Calculated properties

1. amorphous InGaZnO₄, O atom (bonded to 1 In, 1 Ga and 1 Zn; 3.63 Å from the defect) at interstitial H (charge +1; as a hydroxyl; nearest metals Ga at 2.4 Å, Zn at 2.6 Å, Ga at 2.6 Å, Ga at 3.1 Å and Zn at 3.1 Å): LAK on r2SCAN geometries (remark: such values missed their lab check; a learned potential made the glass) ¹⁷O quadrupolar coupling constant C_Q 4.47 MHz